{"formula": "intermetallic Ce6Fe2Ga", "sg": "C2/m, monoclinic", "xc": "r²SCAN", "D_calc [g/cm3]": 8.13, "energy relative to competing phases [meV atom⁻¹]": 27, "cohesion energy [eV/atom]": 4.12}
{"formula": "cobalt iridium sulfide CoIr2S5", "sg": "C2/c, monoclinic", "xc": "r2SCAN+rVV10", "D_calc [g/cm3]": 7.88, "energy relative to competing phases [meV atom⁻¹]": 73, "cohesion energy [eV/atom]": 4.91, "total DOS at the Fermi energy [per eV per atom]": 0.10}
{"formula": "Ga2SiTe5", "sg": "P-3m1, trigonal", "xc": "r2SCAN+rVV10", "D_calc [g/cm3]": 5.61, "energy relative to competing phases [meV atom⁻¹]": 201, "cohesion energy [eV/atom]": 3.00, "total DOS at the Fermi energy [per eV per atom]": 0.50}
{"formula": "zirconium manganese silicide Zr2Mn3Si", "sg": "P63/mmc, hexagonal", "xc": "GGA-PBEsol", "D_calc [g/cm3]": 7.45, "energy relative to competing phases [meV atom⁻¹]": -14, "total DOS at the Fermi energy [per eV per atom]": 1.00}
{"formula": "gallium carbide Ga7C", "sg": "Cm, monoclinic", "xc": "r²SCAN", "D_calc [g/cm3]": 5.57, "energy relative to competing phases [meV atom⁻¹]": 40, "cohesion energy [eV/atom]": 3.40, "total DOS at the Fermi energy [per eV per atom]": 0.17}
{"formula": "scandium aluminum chromium nitride Sc3AlCrN5", "sg": "Pm, monoclinic", "xc": "r²SCAN", "D_calc [g/cm3]": 4.40, "energy relative to competing phases [meV atom⁻¹]": 75, "cohesion energy [eV/atom]": 6.05}
{"formula": "ordered Na0.5Li0.5O", "sg": "Cmme, orthorhombic", "xc": "r²SCAN", "D_calc [g/cm3]": 2.43, "energy relative to competing phases [meV atom⁻¹]": 122, "cohesion energy [eV/atom]": 3.35}
{"formula": "molybdenum oxide Mo3O5", "sg": "P-1, triclinic", "xc": "r2SCAN+U", "D_calc [g/cm3]": 6.40, "energy relative to competing phases [meV atom⁻¹]": 68}